DFT results

PBE+D3(BJ) gives SnPtS2Se2 [P3m1] a lattice constant a of 3.694 Å and a lattice constant c of 11.11 Å.
optB86b-vdW predicts that the (001) facet of tungsten molybdenum silicide (WMo₂Si₆) [C222, orthorhombic] (slab thickness = 13.2 Å) has a work function of 4.39 eV.
PBE0@PBE predicts that a neutral O vacancy (site 4 of 6) in MgSnO2 [Pm] (24-atom cell) has a calculated widest gap near the Fermi level of 1.961 eV and a calculated gap between filled and empty levels of 1.961 eV.
PBE+D4 predicts that a 2D sheet of monoclinic GaTe (1L) (remark: doubtful: it includes the strain energy of another functional's geometry) has a cleavage energy of 0.49 J/m².
PBE+D3(BJ) gives a 2D sheet of Bi2Te3-type In₂Te₃ [R-3m, rhombohedral] (3-layer slab) a density of states within about 0.2 eV of the Fermi level of 0.322 states/eV per atom.
DFT (PBEsol) gives a GeSiO₄(010) slab [Cmmm, orthorhombic] (slab thickness = 12.3 Å) a mean distance to the nearest neighbour of 1.796 Å, a distance between the film's outermost nuclei of 11.62 Å and a shortest distance between two atoms of 1.698 Å.
RPBE predicts that KNaSbNbO₆ [F-43m, cubic] (remark: doubtful) has a hole mass (harmonic mean over directions) of 1.550 m_e.
PBE0@PBE gives a (001)-oriented film of tin oxide (SnO₂) (~8 Å thick, outermost Sn replaced by Hf) a calculated smallest direct gap of 4.103 eV.
DFT (PBEsol) gives S_N in zincblende MnN (substitution level 1/16) a density of states within about 0.4 eV of the Fermi level of 0.963 states/eV per atom, a spin polarisation near the Fermi level of 2.29 %, a net spin moment of the cell of 2.94 μB and a largest spin moment on one atom of 1.272 μB.
DFT (PBEsol) gives a HgGeSb₂(11-20) slab [R3m, rhombohedral] (slab thickness = 4.5 Å) an electron affinity of 4.41 eV.
r2SCAN meta-GGA gives zinc tungsten nitride (Zn₃WN₄) [Pmn2₁, orthorhombic] (remark: doubtful) a mean electron effective mass of 0.83 electron masses.
r2SCAN meta-GGA predicts that Cu₄Bi₃SbS₈ [Pm, monoclinic] has a volume of 21.7 Å³ per atom.
DFT (PBE) predicts that CsCl-type LiAg [Pm-3m, cubic] has a bulk modulus of 43 GPa.
DFT (PBE) gives an InAlAsSb(11-20) slab [R3m, rhombohedral] (slab thickness = 3.9 Å) a mean distance to the nearest neighbour of 2.553 Å, a distance between the film's outermost nuclei of 3.513 Å and a shortest distance between two atoms of 2.428 Å.
r2SCAN+D3(BJ) predicts that a 2D sheet of cadmium chloride (CdCl₂) [R-3m, rhombohedral] (2-layer slab) has an electron affinity of 3.89 eV.
DFT (PBE) predicts that NaInSi₂O₆ [C2/c, monoclinic] has a static dielectric constant of 7.9.
PBE+D3(BJ) predicts that neutral v_In (site 1 of 2) in silver copper indium sulfide (AgCuIn₂S₄) [I-4, tetragonal] (32-atom cell, chemical potentials of the pure elements) (remark: doubtful: it includes the strain energy of another functional's geometry) has a formation energy of 3.55 eV.
DFT (PBEsol) gives Fe_Ru (next to 4 Ni, 4 Ru and 4 Zr) in intermetallic ScZrRu₃Ni₃ [P-4m2, tetragonal] (16.7% Fe-doped) a density of states within about 0.4 eV of the Fermi level of 1.069 states/eV per atom, a spin polarisation near the Fermi level of -0.58 %, a net spin moment of the cell of 1.578 μB and a largest spin moment on one atom of 1.874 μB.
GLLB-SC gives a sheet of beta-GaS [P63/mmc] (2 layers) a hole mass (harmonic mean over directions) of 3.350 m_e.
HSE06@PBE predicts that neutral v_O (next to 3 In and 1 Mg) in indium gallium magnesium oxide (InGaMgO₄) [R3m, rhombohedral] (simulation box of 28 atoms) has a calculated widest gap near the Fermi level of 1.743 eV and a calculated gap between filled and empty levels of 1.743 eV.
DFT (PBEsol) gives RuNi2Al3 [Cmmm] an elastic Debye temperature of 491.6 K.
DFT (PBE) predicts that O_N (next to 2 Nb and 4 Zr) in zirconium niobium nitride (ZrNbN₂) [Pmma, orthorhombic] (6.25% O-doped) has a density of states within about 0.4 eV of the Fermi level of 0.384 states/eV per atom.
HSE06 hybrid DFT gives a (11-20)-oriented film of calcium aluminum silicide (CaAl₂Si₂) (~8 Å thick, outermost Ca replaced by Li) a calculated band gap of 0.00 eV.
EAM (force field) gives intermetallic Fe₂CoNi [Cm, monoclinic] a volume of 11.3 Å³ per atom.